Calculated properties

NiCl2(10-14), reaction Ni(CH3CN)* + 2 Cl* → Ni vacancy + NiCl2(CH3CN)(g) at a top Ni atom (originally bonded to 5 Cl), surface unit cell of 1.44 nm² by RPBE//r²SCAN+rVV10 (remark: not checked against measurements) → desorption energy of the etch product 1.16 eV
α-AlF3(01-12) with a single AlF3 ad-unit, reaction AlH2* + F* → AlH2F(g) at the added Al atom (originally bonded to 5 F), surface unit cell of 1.92 nm² by rev-vdW-DF2//r²SCAN+rVV10 (remark: not checked against measurements; a state may be metastable) → desorption energy of the etch product 2.40 eV
SnF4(001), reaction Sn(CH3)3* + F* → Sn vacancy + SnF(CH3)3(g) at a top Sn atom (originally bonded to 6 F), surface unit cell of 1.65 nm² by r²SCAN+rVV10 (remark: not checked against measurements; a state may be metastable) → desorption energy of the etch product 2.54 eV
amorphous-phase ZrF4, reaction Zr(CH3)3* + F* → Zr vacancy + ZrF(CH3)3(g) at a top Zr atom (originally bonded to 6 F), surface unit cell of 1.39 nm² by ωB97M-V//r²SCAN+rVV10 (remark: not checked against measurements; one site of one small amorphous model) → desorption energy of the etch product 2.38 eV
chlorinated monoclinic HfO2(-111), with 9.2 Cl per nm², reaction Hf(hfac)3* + Cl* → Hf vacancy + HfCl(hfac)3(g) at a top Hf atom (originally bonded to 4 O and 3 Cl), 1.31 nm² cell by ωB97M-V//r²SCAN+rVV10 (remark: not checked against measurements; a state may be metastable; crowded by its periodic images; includes the strain of a crowded layer; may include a rearrangement of the surface) → desorption energy of the etch product 2.10 eV
HfF4(100) plus one HfF4 unit, reaction Hf(acac)* + 3 F* → HfF3(acac)(g) at the added Hf atom (originally bonded to 6 F), surface unit cell of 1.52 nm² by HSE06-D3(BJ)//r²SCAN+rVV10 (remark: not checked against measurements) → desorption energy of the etch product 2.52 eV
bare rutile TiO2(110), reaction Ti(CF3COO)4* + 4 H* (on O) → Ti vacancy holding 4 H + Ti(CF3COO)4(g) at a top Ti atom (originally bonded to 5 O), 1.15 nm² cell by HSE06-D3(BJ)//r²SCAN+rVV10 (remark: not checked against measurements; a state may be metastable; crowded by its periodic images; sensitive to the slab's thickness) → desorption energy of the etch product 4.31 eV
GaF3(01-12) plus one GaF3 unit, reaction Ga(acac)3* → Ga(acac)3(g) at the added Ga atom (originally bonded to 6 F), surface unit cell of 2.01 nm² by ωB97M-V//r²SCAN+rVV10 (remark: not checked against measurements; a state may be metastable; crowded by its periodic images) → desorption energy of the etch product 2.96 eV
surface-fluorinated monoclinic ZrO2(-111) (F coverage: 18.0 atoms/nm²), reaction Zr(C2H5)2* + 2 F* → Zr vacancy + ZrF2(C2H5)2(g) at a top Zr atom (originally bonded to already come out onto the surface, 6.4 Å from its site, and has 6 F), rebuilt surface, 1.33 nm² simulation cell by rev-vdW-DF2//r²SCAN+rVV10 (remark: not checked against measurements; the surface has many rebuilt forms, and lower ones may exist; the surface is metastable, as it has a lower form) → desorption energy of the etch product 1.88 eV
fluorinated α-Al2O3(0001), with 15.3 F per nm², reaction Al(OCH3)* + 2 F* → Al vacancy + AlF2(OCH3)(g) at a top Al atom (originally bonded to 3 O and 3 F), 1.37 nm² cell by HSE06-D3(BJ)//r²SCAN+rVV10 (remark: not checked against measurements) → desorption energy of the etch product 4.98 eV
ZnF2(110), reaction ZnI* + F* → Zn vacancy + ZnFI(g) at a top Zn atom (originally bonded to 5 F), 1.65 nm² cell by RPBE//r²SCAN+rVV10 (remark: not checked against measurements) → desorption energy of the etch product 1.13 eV
CuCl2(001), reaction Cu(dmae)2* → Cu vacancy + Cu(dmae)2(g) (dmae = 2-dimethylaminoethoxide) at a top Cu atom (originally bonded to 4 Cl), 1.67 nm² cell by RPBE//r²SCAN+rVV10 (remark: not checked against measurements; a ligand is more a radical than an anion; a lower magnetic state may exist; a state may be metastable; its electronic state is in doubt) → desorption energy of the etch product 0.29 eV
δ-ZnCl2(100), reaction Zn(PMe3)* + 2 Cl* → Zn vacancy + ZnCl2(PMe3)(g) at a top Zn atom (originally bonded to 4 Cl), 1.82 nm² cell by r²SCAN+rVV10 (remark: not checked against measurements) → desorption energy of the etch product 2.52 eV
YF3(010), reaction Y(CH3)2* + F* → Y vacancy + YF(CH3)2(g) at a top Y atom (originally bonded to 8 F), surface unit cell of 1.66 nm² by r²SCAN+rVV10 (remark: not checked against measurements) → desorption energy of the etch product 6.07 eV
fivefold site of ScF3(100), reaction Sc(Me2amd)3* → Sc vacancy + Sc(Me2amd)3(g) (Me2amd = N,N'-dimethylacetamidinate) at a top Sc atom (originally bonded to 5 F), surface unit cell of 1.62 nm² by rev-vdW-DF2//r²SCAN+rVV10 (remark: not checked against measurements; a state may be metastable; includes a rearrangement of the surface; the vacancy's form may be peculiar to r2SCAN+rVV10) → desorption energy of the etch product 3.87 eV
fluorinated β-phase Ga2O3(010) with 11.6 F per square nanometre, reaction Ga(OiPr)2* + F* → Ga vacancy + GaF(OiPr)2(g) at a top Ga atom (originally bonded to 3 F and 2 O), surface unit cell of 1.37 nm² by ωB97M-V//r²SCAN+rVV10 (remark: not checked against measurements; a state may be metastable; the surface is metastable, as it has a lower form) → desorption energy of the etch product 5.93 eV